Calculated properties

According to r2SCAN+rVV10, a surface Co atom (bonded to 9 Co, and to Mo of the adsorbate; level with the adsorbate-free surface's top heavy atom; one of 2 alike) beside the adsorbed product of the step MoCl3* → MoCl2* + Cl* (earlier: MoCl5 dissociates at its bond to Cl, then the fragment gives Cl to the face) on clean (0001) surface of cobalt (surface coverage 1.19 nm⁻²) (remark: the product may have lower forms) has a d$_{min}$(Co–Co) of 2.38 angstrom, a largest bond length d(Co–Co) of 2.57 angstrom and a distance from surface Co to the bonded Mo atom of the adsorbate of 2.21 angstrom.